DFT results

* TiMoN2 in P-3m1, neutral Ti-on-Mo antisite, 36-atom cell, from the pure elements: DFT (r2SCAN) formation enthalpy -2.07 eV